Simulation summary

Formula; Method; Remark; Electron Schottky barrier [eV]; Hole Schottky barrier [eV]
Fm-3m Pt(110) on R-3m RbLaO2(10-14), fit 2; r2SCAN+rVV10 with HSE06 band edges; this method failed a lab check: a barrier's change between two metals on one substrate; 2.17; 2.57